Calculated properties

Q: What does r2SCAN give for V2W3Ru intermetallic in I41/amd, No. 141 (remark: metallic, and in good metals electrons carry most of the heat)?
A: The Pugh's ratio B/G is 2.23, the speed of longitudinal sound waves is 5.61 km/s, the speed of sound (transverse waves) is 2.97 km/s, the mean sound speed is 3.32 km/s, the Debye temperature is 404 K and the minimum phonon thermal conductivity is 1.1 W/m·K.

Q: What does r2SCAN+rVV10 give for yttrium chloride (YCl4) in C2/m, No. 12?
A: The Pugh's ratio B/G is 2.80, the speed of longitudinal sound waves is 2.48 km/s, the speed of sound (transverse waves) is 1.22 km/s, the mean sound speed is 1.37 km/s, the Debye temperature is 126 K and the minimum phonon thermal conductivity is 0.26 W/m·K.

Q: What does r2SCAN give for TiV2Fe3 in P4/mmm (remark: metallic, and in good metals electrons carry most of the heat)?
A: The Pugh's ratio B/G is 1.34, the speed of longitudinal sound waves is 5.85 km/s, the speed of sound (transverse waves) is 3.58 km/s, the mean sound speed is 3.95 km/s, the Debye temperature is 500 K and the minimum phonon thermal conductivity is 1.3 W/m·K.

Task: estimate the r2SCAN result for copper cobalt iron selenide (CuCo4FeSe8) in F-43m, No. 216.
Answer: Pugh's ratio B/G 2.06, speed of longitudinal sound waves 4.90 km/s, speed of sound (transverse waves) 2.66 km/s, mean sound speed 2.96 km/s, Debye temperature 337 K and minimum phonon thermal conductivity 0.83 W/m·K

Task: estimate the r2SCAN result for Ca3SiP4 in Pnma.
Answer: Pugh's ratio B/G 1.72, speed of longitudinal sound waves 6.10 km/s, speed of sound (transverse waves) 3.49 km/s, mean sound speed 3.88 km/s, Debye temperature 413 K and minimum phonon thermal conductivity 0.93 W/m·K

Task: estimate the r2SCAN result for Pb2SiO4 in P-1.
Answer: Pugh's ratio B/G 2.61, speed of longitudinal sound waves 3.15 km/s, speed of sound (transverse waves) 1.59 km/s, mean sound speed 1.78 km/s, Debye temperature 210 K and minimum phonon thermal conductivity 0.55 W/m·K

Task: estimate the r2SCAN result for Sr3Pd6Sn2 intermetallic in Im-3m, No. 229 (remark: metallic, and in good metals electrons carry most of the heat).
Answer: Pugh's ratio B/G 2.15, speed of longitudinal sound waves 3.72 km/s, speed of sound (transverse waves) 1.99 km/s, mean sound speed 2.22 km/s, Debye temperature 234 K and minimum phonon thermal conductivity 0.54 W/m·K

Q: What does r2SCAN give for copper titanium vanadium sulfide (Cu15Ti2V3S20) in P-42m, No. 111 (remark: metallic, and in good metals electrons carry most of the heat)?
A: The Pugh's ratio B/G is 1.87, the speed of longitudinal sound waves is 4.37 km/s, the speed of sound (transverse waves) is 2.44 km/s, the mean sound speed is 2.71 km/s, the Debye temperature is 299 K and the minimum phonon thermal conductivity is 0.70 W/m·K.